First-principles data

Formula, System, Theory, Remark, "Log10 of the net rate per site in s⁻¹, ignoring competing reactions (150 °C)", "Log10 of the net rate per site in s⁻¹, ignoring competing reactions (250 °C)", "Log10 of the net rate per site in s⁻¹, ignoring competing reactions (350 °C)"
amorphous SiO2 with 4.1 OH/nm², "reaction O-[C3H9Si]* + CoCp2 → O-Co(C5H5)* + [C3H9Si]C5H5 (CoCp2 = bis(cyclopentadienyl)cobalt) at a full inhibitor layer of (dimethylamino)trimethylsilane (bound by SiMe3(NMe2) + H* → SiC3H9* + C2H7N; 2.8 per nm²), less one molecule per cell,, surface cell area 1.45 nm², p = 10 Pa", transition-state theory on optB88-vdW//r2SCAN+rVV10, "not checked against measurements; a structure isn't fully relaxed; from a constrained structure, not a true saddle; one patch of a glass that a learned potential made; the final products' energy is unknown; the slab has a lower form; with estimated vibrations", -28.7, -23.4, -19.9